1. single Cu adatom on Cu(111) at an Cl coverage of 0.25 ML: transition-state theory on r2SCAN+rVV10 (remark: not checked against measurements; the added element's arrangement is assumed) Γ$_{hop}$ per path in the easiest direction at 25 °C 2.2e+08 s⁻¹, Γ$_{hop}$ per path in the easiest direction at 100 °C 1.6e+09 s⁻¹, Γ$_{hop}$ per path in the easiest direction at 250 °C 1.5e+10 s⁻¹, Γ$_{hop}$ per path in the easiest direction at 400 °C 5.3e+10 s⁻¹